compound	space group	case	theory	surface energy [J/m2]
rock-salt GaN(110) surface	-	7.5 Å film	DFT (PBEsol)	2.03
LiBC(11-20) surface	P63/mmc, hexagonal	8.2 Å film	DFT (r2SCAN)	2.88